Calculated properties

ZnGeO3 ilmenite by DFT-PBEsol -> cell volume per atom 9.9 Å³/atom